{"compound": "CGe9(010) surface", "space_group": "Cm", "system": "5.8-Å-thick slab", "method": "HSE06", "density of states within about 0.2 eV of the Fermi energy [states/eV per atom]": 0.239}
{"compound": "Mo5Ta4(110) surface", "space_group": "I4/mmm", "system": "20.3-Å-thick slab", "method": "MS0", "density of states within about 0.2 eV of the Fermi energy [states/eV per atom]": 0.674}
{"compound": "AsNiTi2(010) surface", "space_group": "P2_1/m", "system": "3.6-Å-thick slab", "method": "PBEsol", "density of states within about 0.2 eV of the Fermi energy [states/eV per atom]": 1.331}
{"compound": "MgAu2AgAl2", "space_group": "P-3m1", "system": "(11-20) surface, 9.0 Å film", "method": "LDA", "remark": "doubtful", "density of states within about 0.2 eV of the Fermi energy [states/eV per atom]": 0.371}
{"compound": "As5Sc4Ti", "system": "(100)-cut slab, t_film ≈ 8 Å, surface ∥ parent {310}_cubic, outermost Sc → Hf", "method": "MS0", "density of states within about 0.2 eV of the Fermi energy [states/eV per atom]": 0.486}
{"compound": "Ag3Sn4(001) surface", "space_group": "C2/m", "system": "16.6-Å-thick slab", "method": "r2SCAN", "remark": "doubtful", "density of states within about 0.2 eV of the Fermi energy [states/eV per atom]": 0.374}
{"compound": "LaSc2Ga2", "space_group": "I4/mmm", "method": "r2SCAN", "density of states within about 0.2 eV of the Fermi energy [states/eV per atom]": 0.717}
{"compound": "TaW5(110) surface", "space_group": "C2/m", "system": "9.0-Å-thick slab", "method": "PBEsol", "density of states within about 0.2 eV of the Fermi energy [states/eV per atom]": 0.803}
{"compound": "AgCa3Pd2(110) surface", "space_group": "P4/mmm", "system": "5.0-Å-thick slab", "method": "PBEsol", "density of states within about 0.2 eV of the Fermi energy [states/eV per atom]": 0.410}
{"compound": "CuNbRu(110) surface", "space_group": "I4mm", "system": "6.8-Å-thick slab", "method": "r2SCAN", "density of states within about 0.2 eV of the Fermi energy [states/eV per atom]": 0.768}
{"compound": "Ag5Au4In", "space_group": "C2/m", "method": "WC", "remark": "doubtful", "density of states within about 0.2 eV of the Fermi energy [states/eV per atom]": 0.246}
{"compound": "Nb3Ti3Zr", "system": "(001)-cut slab, film thickness ~15 Å, plane indexed on the ordered lattice", "method": "OFR2", "density of states within about 0.2 eV of the Fermi energy [states/eV per atom]": 1.496}
{"compound": "NiS2", "system": "(100)-cut slab, ~9 Å thick, outermost S replaced by Se", "method": "SOGGA", "density of states within about 0.2 eV of the Fermi energy [states/eV per atom]": 0.676}
{"compound": "CeRuSn(001) surface", "space_group": "C2/m", "system": "9.6-Å-thick slab", "method": "HSE06", "density of states within about 0.2 eV of the Fermi energy [states/eV per atom]": 0.407}
{"compound": "HfIn2", "system": "(001)-cut slab, ~13 Å thick, outermost In replaced by Zn", "method": "r2SCAN", "density of states within about 0.2 eV of the Fermi energy [states/eV per atom]": 0.487}
{"compound": "Ti6CO2", "space_group": "Pnnm", "system": "(001) surface, 4.4 Å film", "method": "HISS", "density of states within about 0.2 eV of the Fermi energy [states/eV per atom]": 0.493}
{"compound": "AuCu2InSn4(10-10) surface", "space_group": "P-3m1", "system": "11.3-Å-thick slab", "method": "r2SCAN", "density of states within about 0.2 eV of the Fermi energy [states/eV per atom]": 0.334}
{"compound": "Co3Ni(111) surface", "space_group": "Pm-3m", "system": "4.0-Å-thick slab", "method": "LDA", "density of states within about 0.2 eV of the Fermi energy [states/eV per atom]": 1.189, "spin polarisation in the vicinity of the Fermi level [%]": -73.07, "max. atomic spin moment m_s [μ_B]": 1.640}
{"compound": "CoCr3Te8", "space_group": "C2/m", "system": "two-dimensional structure, 2L", "method": "r2SCAN", "density of states within about 0.2 eV of the Fermi energy [states/eV per atom]": 0.465, "spin polarisation in the vicinity of the Fermi level [%]": 15.04, "max. atomic spin moment m_s [μ_B]": 3.042}
{"compound": "Ag3Pd4", "system": "(101)-cut slab, t_film ≈ 8 Å, surface ∥ parent {771}_cubic, outermost Ag → Au", "method": "optPBE-vdW", "density of states within about 0.2 eV of the Fermi energy [states/eV per atom]": 0.951}
{"compound": "Al4Cr(101) surface", "space_group": "I4/m", "system": "12.1-Å-thick slab", "method": "LDA", "density of states within about 0.2 eV of the Fermi energy [states/eV per atom]": 0.605, "spin polarisation in the vicinity of the Fermi level [%]": 5.70, "max. atomic spin moment m_s [μ_B]": 1.639}
{"compound": "AuInSb(11-20) surface", "space_group": "P3m1", "system": "6.1-Å-thick slab", "method": "r2SCAN+SOC", "density of states within about 0.2 eV of the Fermi energy [states/eV per atom]": 0.344}
{"compound": "MgMnZn6(010) surface", "space_group": "Amm2", "system": "4.1-Å-thick slab", "method": "HSE06", "density of states within about 0.2 eV of the Fermi energy [states/eV per atom]": 0.352, "max. atomic spin moment m_s [μ_B]": 4.210}
{"compound": "Fe3Sc2Si(10-10) surface", "space_group": "P6_3/mmc", "system": "12.7-Å-thick slab", "method": "r2SCAN", "density of states within about 0.2 eV of the Fermi energy [states/eV per atom]": 0.727, "spin polarisation in the vicinity of the Fermi level [%]": -29.14, "max. atomic spin moment m_s [μ_B]": 2.862}